Computed values

We ran r²SCAN on dicalcium magnesium disilicate (space group P2₁/c) and found that its net magnetization is 0.00 μB per atom.
We ran GGA-PBE on CaW₂O₇ (space group R-3m) and found that its net magnetization is 0.00 μB per atom.
We ran r²SCAN on V₃RuP₄ (space group Pmna) and found that its net magnetization is 0.00 μB per atom.
When PS₄ (space group P1) is calculated with r2SCAN+D4, the net magnetization is 0.00 μB per atom.
We ran r²SCAN on NaLi(N3)2 (space group P-1) and found that its net magnetization is 0.00 μB per atom.
We ran r2SCAN+rVV10 on Rb₃CuS₂ (space group R-3c) and found that its net magnetization is 0.00 μB per atom.
When V₂NiB₂ (space group P4/mbm) is calculated with r²SCAN, the net magnetization is 0.00 μB per atom.
When Ca₂NiSi₂ (space group C2/m) is calculated with GGA-PBE, the net magnetization is 0.00 μB per atom.
When NiAl (space group P213) is calculated with r²SCAN, the net magnetization is 0.00 μB per atom.
When IrTe₆Br₃ (space group R-3c) is calculated with r2SCAN+D4, the net magnetization is 0.00 μB per atom.
When ScMo₂Al₄ (space group I4/mmm) is calculated with r²SCAN, the net magnetization is 0.00 μB per atom.
We ran GGA-PBE on Cs₅GdS₄ (space group Cmc2₁) and found that its net magnetization is 0.70 μB per atom.
When Mg₂PtIn₂ (space group Pn-3m) is calculated with GGA-PBE, the net magnetization is 0.00 μB per atom.
When Mn₂BeAl (space group P4/mmm) is calculated with r²SCAN, the net magnetization is 1.44 μB per atom.
When K2Cu3F11 (space group Immm) is calculated with r²SCAN, the net magnetization is 0.00 μB per atom.
When Ac₂O₂Te (space group I4/mmm) is calculated with r²SCAN, the net magnetization is 0.00 μB per atom.